{"compound": "Zr2RuSi2", "space_group": "Immm", "system": "uniaxial strain ε = +1% along [001]", "method": "r²SCAN+SOC", "D(E) averaged from about 0.2 eV below to about 0.2 eV above EF [states/eV per atom]": 0.517, "strain energy [meV atom⁻¹]": 1.487, "uniaxial stress σ (positive in tension) [GPa]": 2.819}
{"compound": "TaW3", "space_group": "P4/mmm", "method": "PET-MAD-S 1.6 (machine-learned potential)", "remark": "without LO-TO splitting", "ω_max(Γ) [cm^-1]": 193}
{"compound": "Sr2OTe", "space_group": "P4/nmm", "method": "PET-OMAD-S (machine-learned potential)", "remark": "without LO-TO splitting", "ω_max(Γ) [cm^-1]": 396}
{"compound": "Sc2BiSb5S12", "space_group": "P1", "method": "HSE06", "remark": "doubtful: it includes the strain energy of another functional's geometry", "alloy formation enthalpy from the R-3 parent compounds ScBi3S6 and ScSb3S6 [meV atom⁻¹]": 1.056}
{"compound": "Cd4Pd2GaAl", "space_group": "P-6m2", "system": "in the Mg4Pd2GaAl lattice", "method": "PBEsol", "D(E) averaged from about 0.2 eV below to about 0.2 eV above EF [states/eV per atom]": 0.224}
{"compound": "LiBeP", "space_group": "R-3m", "method": "LDA", "CBM effective mass [mₑ]": 0.32}
{"compound": "Ga4PAs2Sb", "space_group": "Pmm2", "method": "PBEsol", "theoretical Eg^dir [eV]": 0.198}
{"compound": "HgCdTe2", "space_group": "P3m1", "method": "vdW-DF3-opt1", "D(E) averaged from about 0.2 eV below to about 0.2 eV above EF [states/eV per atom]": 0.540}
{"compound": "Pb3HgS4", "space_group": "P4/mmm", "method": "vdW-DF", "D(E) averaged from about 0.2 eV below to about 0.2 eV above EF [states/eV per atom]": 0.043, "G_VRH [GPa]": 25.15, "Young's modulus E in the Hill approximation [GPa]": 64.01, "c11 [GPa]": 76.69, "c12 [GPa]": 40.37, "c13 [GPa]": 20.06}
{"compound": "ScInGa2N4", "space_group": "I-4", "system": "on the lattice of YInGa2N4", "method": "DD-r²SCANH", "theoretical Eg^dir [eV]": 3.089}
{"compound": "Ta2ZrVN4", "space_group": "P4mm", "method": "MACE-MPA-0 (machine-learned potential)", "remark": "not the ground state", "minimum optical phonon frequency ω_min at the Γ point (imaginary modes negative) [cm^-1]": 75.16}
{"compound": "Hf2CoP", "space_group": "Amm2", "method": "r2SCAN", "volume per atom [Å³/atom]": 15.9}
{"compound": "Rb3AgO2", "space_group": "Ibam", "method": "rev-vdW-DF2", "remark": "doubtful: it includes the strain energy of another functional's geometry", "formation energy per atom [eV atom⁻¹]": -1.01}
{"compound": "KZnP", "space_group": "P6_3/mmc", "method": "LDA", "remark": "doubtful: it includes the strain energy of another functional's geometry", "formation energy per atom [eV atom⁻¹]": -0.48}
{"compound": "AgH4MoNS4", "space_group": "I-4", "method": "r²SCAN+D3(BJ)", "volume per atom [Å³/atom]": 16.3}
{"compound": "Gd2In", "space_group": "P6_3/mmc", "method": "SevenNet-l3i5 (machine-learned potential)", "minimum optical phonon frequency ω_min at the Γ point (imaginary modes negative) [cm^-1]": 33.96}